At the DFT-r2SCAN level, YIr4B4 [P42/nmc] shows a magnetization M of 0.00 μB/atom. At the DFT-HSE06 level, trigonal Lu₂CI₂ [P3̄m1] shows a calculated bandgap energy of 1.06 eV. At the DFT-HSE06 level, tetragonal K₅AlSe₄ [P4̄2m] shows a calculated minimum direct band gap of 2.59 eV and a density of 2.70 g cm⁻³. At the DFT-PBE level, rhombohedral Hf₃Sn₂S₈ [R3̄m] shows a density of 4.98 g cm⁻³, a formation energy ΔE_cp relative to the most competing phases of 19 meV atom⁻¹ and a cohesive energy per atom of 5.07 eV atom⁻¹.